[DFT-LDA] PtS2 [P-3m1], nanosheet, layer number N = 1 (remark: doubtful): hole mass (harmonic mean over directions) = 0.767 m_e